DFT results

Crystal  Space group  System  Functional  Remark  Result  lab value
ordered Sn0.5Ge0.5  I-4m2  +2% axial strain in the [110] direction  PBE  -  density of states at the Fermi level 0.475 states/eV per atom; mean Fermi velocity 12.17 10⁵ m/s; energy relative to the unstrained cell 2.627 meV/atom; uniaxial stress, positive in tension 1.694 GPa  -
Ge2SbScTe5  P3m1  -1% axial strain in the [1-100] direction  GLLB-SC  -  hole mass (harmonic mean over directions) 0.125 m_e  -
fluorite CdF2  Fm-3m  -  SevenNet-0 (machine-learned potential)  -  lowest optical phonon at the zone centre (negative if imaginary) 184.9 cm⁻¹  -
ReO3-type WO3  -  -  rSCAN  -  calculated smallest direct gap 2.046 eV  WO3 (P21/c): smallest direct gap 3.5 eV (direct optical gap, photoelectrochemical)
LaLuO3  P3m1  -  SevenNet-l3i5 (machine-learned potential)  -  lowest optical phonon at the zone centre (negative if imaginary) 89.47 cm⁻¹  -
FeNi2Sn3  Cmmm  -  MACE-MPA-0 (machine-learned potential)  without LO-TO splitting  highest zone-center phonon 241 cm-1  -
ordered Sn0.75Si0.25O2  Pmmm  -  HSEsol  -  calculated smallest direct gap 2.485 eV  -
CSi7  Amm2  +1% axial strain in the [010] direction  AM05  -  density of states within about 0.2 eV of the Fermi level 0.108 states/eV per atom  -
MgZnO2  C2/m  -  r2SCAN+D4  -  volume 9.4 Å³/atom  -
Ta2W3C2N3  P3m1  -  PBE  -  volume 10.6 Å³/atom  -
alpha-quartz SiO2  P3221  -  PBEsol  -  lowest optical phonon at the zone centre (negative if imaginary) 121.3 cm⁻¹  -
ordered In0.5Ga0.5Sb  P3m1  -  PBEsol  -  lowest optical phonon at the zone centre (negative if imaginary) 30.87 cm⁻¹  -
MnFe2Pd4Pt5  Pmm2  -  CHGNet 0.3.0 (machine-learned potential)  -  volume 14.9 Å³/atom  -
Pb2SnNbO6  P4/mmm  at 12 GPa  PBE  -  volume 13.3 Å³/atom  -
Fe2PtCo  I4/mmm  -  PBEsol  -  density 12.51 g/cm³; mean distance to the nearest neighbour 2.577 Å; lattice constant a 3.654 Å; lattice constant c 7.270 Å; mean distance from the Co site to its 12 nearest neighbours 2.579 Å  -
ordered NiSi0.25Ge0.75  Pm  -  PBEsol  -  shortest distance from Si to its first shell of neighbours 2.259 Å; longest distance from Si to its first shell of neighbours 2.427 Å  -